DFT results

crystal & space group & theory & mean net atomic charge of La from Bader analysis [e] & mean net atomic charge of In from Bader analysis [e] & mean net atomic charge of Bi from Bader analysis [e] & mean net atomic charge of O from Bader analysis [e] \\
\hline
La4InBiO & Cmcm & r²SCAN+rVV10 & 1.26 & -1.85 & -1.76 & -1.43 \\